Computed values

With Boltzmann equation in r2SCAN, we obtain for CdGeP2 chalcopyrite a coherence fraction κC/(κP + κC) at 300 K from r2SCAN BTE calculations of 0.97 %, a lattice thermal conductivity anisotropy ratio κ_max/κ_min at 300 K (BTE, r2SCAN) of 1.00, a lowest directional κL at 300 K (r2SCAN, phonon BTE) of 13.97 W m-1 K-1, a mean phonon Γ/ω at 300 K (r2SCAN BTE) of 0.68 % and a Tr(κL)/3 at 300 K from DFT (r2SCAN) and the Boltzmann transport equation of 13.97 W m-1 K-1. As measured, it has a thermal conductivity of 0.11 W/(cm K) (polycrystal, 298.2 K, n-type, stoichiometric).